When Sr2Ni9B6 (space group No. 167) is calculated with r²SCAN, the E_form is -0.35 eV atom⁻¹. When the (110) face of SrZn3Te4 (space group No. 121) is calculated with r²SCAN, the surface formation energy is 0.24 J/m². When the (110) face of ZrInAl2 (space group No. 139) is calculated with r²SCAN, the electron work function is 3.90 eV. We ran r²SCAN on Mn3Fe3Si2 (space group No. 160) and found that its mass density is 6.77 g cm⁻³, its ΔE vs. competing phases is 73 meV atom⁻¹, its cohesive energy (E_coh) is 4.32 eV atom⁻¹ and its electronic DOS g(E_F) is 0.50 per eV per atom. When rhombohedral BiFeO3 (space group No. 161) is calculated with r²SCAN, the theoretical band gap is 1.93 eV. When Ba2PdO2N (space group No. 71) is calculated with r²SCAN, the E_form is -1.56 eV atom⁻¹. We ran r²SCAN+rVV10 on the (102) surface of Ac2MgHfTe6 (space group P21/c) and found that its surface formation energy is 0.52 J/m². When ordered Hf1.5Zr0.5O3 (space group No. 35) is calculated with DFT-LDA, the magnetic moment per atom is 0.00 μ_B/atom. We ran r²SCAN+U+rVV10 on CuAlO(AsO4) (space group No. 11) and found that its magnetic moment per atom is 0.00 μ_B/atom. We ran r²SCAN+rVV10 on HgGe10 (space group No. 191) and found that its E_form is 0.06 eV atom⁻¹. We ran r²SCAN+rVV10 on the (010) face of LaWB4 (space group No. 65) and found that its surface formation energy is 2.38 J/m². We ran r²SCAN on Zn3Al4O9 (space group R3m) and found that its high-frequency dielectric constant ε_∞ (r2SCAN) is 3.40. When Ca3Pd15Bi2 (space group P4/mmm) is calculated with r²SCAN, the E_form is -0.41 eV atom⁻¹. We ran GGA-PBEsol on Y3Rh2 (space group P4/mbm) and found that its magnetic moment per atom is 0.00 μ_B/atom. We ran r²SCAN on the (0001) face of Sc2Hf3Ir3Cu2Sn2Sb3 (space group No. 156) (another cut) and found that its surface formation energy is 1.50 J/m². When AgCl (space group No. 63) is calculated with HSE, the theoretical smallest direct gap is 2.55 eV. Experiment gives AgCl (Fm-3m) a smallest direct gap of 5.15 eV (single crystal, direct transition at zone centre). When Ag2Ru2O7 (space group No. 227) is calculated with r²SCANh (remark: the magnetic order is undecided), the magnetic moment per atom is 0.36 μ_B/atom. We ran r²SCAN on Zr13Pd11Cu2Pb13 (space group R3) and found that its E_form is -0.55 eV atom⁻¹. We ran r²SCAN+U on Y2NiCrO6 (space group No. 14) and found that its G-modulus is 87 GPa and its E-modulus is 227 GPa. We ran r²SCAN+rVV10 on Na6Sc3Sb5Se15 (space group No. 8) (no spin) and found that its mass density is 4.75 g cm⁻³ and its cohesive energy (E_coh) is 3.64 eV atom⁻¹. When the (100) face of Na3LiMg2Zn2F12 (space group No. 142) is calculated with r²SCAN, the surface formation energy is 0.56 J/m². We ran r²SCAN on the (010) face of K6SeS2 (space group No. 71) and found that its surface formation energy is 0.27 J/m². We ran HSE on AgBi5Ta4O18 (space group No. 26) and found that its E_form is -2.01 eV atom⁻¹. We ran r²SCAN on MnFe6Al (space group No. 65) and found that its magnetic moment per atom is 1.26 μ_B/atom.